Simulation summary

When gaseous As(NH2)(OtBu)2⁺ (doublet, cation of: aminobis(tert-butoxy)arsine) is calculated with ωB97X-D3(BJ), the As-N distance is 1.784 Å, the shortest As-O distance (center to ligand) is 1.700 Å, the longest As-O distance (center to ligand) is 1.721 Å, the smallest N-As-O angle is 99 degrees, the largest N-As-O angle is 108 degrees and the O-As-O angle is 108 degrees.